DFT results

Ga$_3$PAs$_2$ [P3m1], +1.5% shear strain between [0001] and [1-100] by GFN1-xTB (tight binding) -> energy relative to the unstrained cell 0.457 meV/atom, shear stress 0.419 GPa
ZnO [F-43m], -4.5% biaxial strain in the (110) plane, other dimensions held by LDA -> energy relative to the unstrained cell 57.30 meV/atom, mean in-plane stress, positive in tension -19.40 GPa
WMoSe$_2$Te$_2$ [P3m1], -2.4% uniaxial strain along [1-100] by optB88-vdW -> energy relative to the unstrained cell 6.143 meV/atom, uniaxial stress, positive in tension -3.352 GPa
Ag2S [Cmcm], +2.4% biaxial strain in the (100) plane by PBE -> energy relative to the unstrained cell 2.659 meV/atom, mean in-plane stress, positive in tension 0.699 GPa
S [P3221], +1.5% biaxial strain in the (0001) plane, other dimensions held by PET-OMAD-S+D3(BJ) (machine-learned potential) -> energy relative to the unstrained cell 1.046 meV/atom, mean in-plane stress, positive in tension 0.513 GPa
silver cadmium aluminum sulfide (AgCd$_2$AlS$_4$) [Pmn2$_1$], +1% biaxial strain in the (001) plane by PBE (remark: doubtful: it includes the strain energy of another functional's geometry) -> energy relative to the unstrained cell -4.535 meV/atom
Cu-Ga-Sn compound Cu$_6$GaSn [Pmm2], +1.6% biaxial strain in the (001) plane, other dimensions held by PBEsol -> energy relative to the unstrained cell 5.625 meV/atom, mean in-plane stress, positive in tension 4.521 GPa
ruthenium palladium germanide (RuPdGe$_2$) [P2$_1$], +2.4% biaxial strain in the (001) plane by PBE -> energy relative to the unstrained cell 7.028 meV/atom, mean in-plane stress, positive in tension 2.845 GPa
In$_2$BSb$_3$ [Imm2], -2.4% uniaxial strain along [001] by PET-MAD-S 1.6 (machine-learned potential) -> energy relative to the unstrained cell 2.851 meV/atom, uniaxial stress, positive in tension -1.356 GPa
MoSi2-type HfPd$_2$, +2.4% biaxial strain in the (001) plane, other dimensions held by PET-OMAD-S (machine-learned potential) -> energy relative to the unstrained cell 19.91 meV/atom, mean in-plane stress, positive in tension 7.601 GPa
β-FeP$_4$, -1.5% biaxial strain in the (001) plane by PET-OMat-S (machine-learned potential) -> energy relative to the unstrained cell 7.309 meV/atom, mean in-plane stress, positive in tension -5.504 GPa
PtPdSi [Pm], +2.25% biaxial strain in the (001) plane by SevenNet-l3i5 (machine-learned potential) -> energy relative to the unstrained cell 6.699 meV/atom, mean in-plane stress, positive in tension 3.059 GPa
cobalt nickel silicide (CoNi$_2$Si$_6$) [P-3m1], -0.75% biaxial strain in the (0001) plane by GFN1-xTB (tight binding) -> energy relative to the unstrained cell 0.970 meV/atom, mean in-plane stress, positive in tension -1.450 GPa
TaWS2Se2, sheet, +0.8% uniaxial strain in its plane, at right angles to a shortest lattice vector by PET-OMat-S (machine-learned potential) -> energy relative to the unstrained cell 0.523 meV/atom, uniaxial stress, positive in tension 0.650 N/m
ordered Sn$_{0.25}$Si$_{0.25}$Ge$_{0.5}$ [P3m1], +1.5% uniaxial strain along [11-20] by GFN1-xTB (tight binding) -> energy relative to the unstrained cell 1.042 meV/atom, uniaxial stress, positive in tension 0.842 GPa
Sr$_3$GeS [P3m1], +3% biaxial strain in the (0001) plane by SevenNet-l3i5 (machine-learned potential) -> energy relative to the unstrained cell 11.48 meV/atom, mean in-plane stress, positive in tension 1.684 GPa
Ga3P2N [Cmc21], +0.8% uniaxial strain along [001] by MACE-MPA-0 (machine-learned potential) -> energy relative to the unstrained cell 0.502 meV/atom, uniaxial stress, positive in tension 1.144 GPa
LiInIr4O8 [F-43m], +2% biaxial strain in the (001) plane, other dimensions held by PBE (remark: doubtful) -> energy relative to the unstrained cell 7.638 meV/atom
hafnium zirconium vanadium oxide (Hf$_2$ZrVO$_8$) [Cmmm], -2.4% biaxial strain in the (001) plane by MACE-MPA-0 (machine-learned potential) -> energy relative to the unstrained cell 13.01 meV/atom, mean in-plane stress, positive in tension -7.189 GPa
yttrium scandium indium nitride (YSc$_4$InN$_6$) [Cm], +1% biaxial strain in the (100) plane by PET-OMAD-S (machine-learned potential) -> energy relative to the unstrained cell 2.619 meV/atom, mean in-plane stress, positive in tension 3.479 GPa
Ag-Cu-Sn compound Ag$_3$Cu$_3$Sn$_2$ [Pm], +2% biaxial strain in the (001) plane, other dimensions held by PET-OMat-S (machine-learned potential) -> energy relative to the unstrained cell 7.706 meV/atom, mean in-plane stress, positive in tension 3.418 GPa
ordered In$_{0.5}$Ga$_{0.5}$S [P-6m2], -3% uniaxial strain along [0001] by PBE+D3 -> energy relative to the unstrained cell 3.170 meV/atom, uniaxial stress, positive in tension -1.484 GPa
tungsten chromium boride (WCrB$_8$) [C2/m], +2.4% biaxial strain in the (010) plane by PET-OMat-S (machine-learned potential) -> energy relative to the unstrained cell 20.35 meV/atom, mean in-plane stress, positive in tension 16.08 GPa
beta-GaAlO3 [C2/m], +3% uniaxial strain along [010], other dimensions held by PBE -> energy relative to the unstrained cell 9.335 meV/atom, uniaxial stress, positive in tension 9.705 GPa